Computed values

Calculations on W_Si at the (112)[11̄0] symmetric tilt grain boundary in C11b MoSi₂ (substitutional at a Si site 2.8 Å from the GB plane, one solute per 0.82 nm²) with r²SCAN (remark: not checked against measurements) yield a segregation energy E_seg (zero: solute substituting in bulk MoSi₂, negative: bound) of -1.34 eV.